Computed values

Crystal, Space group, Case, Method, Remark, Wavenumber of the lowest-lying optical phonon at the Brillouin zone centre (negative if imaginary) [1/cm]
wurtzite CdTe, P63mc, "+1% uniaxial strain along [0001], other dimensions held", DFT (r2SCAN), -, 29.36
lanthanum iron aluminum oxide La2FeAlO6, "I4/m, No. 87", -, DFT (PBEsol), not the ground state, -72.20
CoTeI, "Pmmn, No. 59", uniaxial strain ∥ [100]: +1.6%, r²SCAN+rVV10, -, 53.53
Ba2N2H, "C2/c, No. 15", -1% (001) biaxial strain, DFT (PBEsol), -, 69.03